When GaAs (F-43m) with Zr on 6.25% of the Ga sites (1.4×10²¹ cm⁻³) (periodic array of neutral dopants, at the undoped r2SCAN lattice, no spin-orbit coupling) is calculated with HSE06 on r²SCAN geometries (remark: not checked against measurements), the mean energy of the third-lowest majority-spin Zr d level in the conduction band above the valence band edge is 4.33 eV, the bottom of the third-lowest majority-spin Zr d level in the conduction band (above the valence band edge) is 4.33 eV, the top of the third-lowest majority-spin Zr d level in the conduction band (above the valence band edge) is 4.33 eV, the filling of the third-lowest majority-spin Zr d level in the conduction band is 0.0 % and the share on Zr of the third-lowest majority-spin Zr d level in the conduction band is 38 %.